HSE06 ΔSCF on r2SCAN geometries gives N on S's site next to N on S's site in 2H-MoS2 in P63/mmc (2H polytype, at the measured lattice, charge 0, atom: S with 3 Mo at 2.40 Å, 5.3 Å from the defect) (remark: such values missed their lab check, which had only other elements) a change in sulfur 2p binding energy from its perfect-crystal value of 0.00 eV.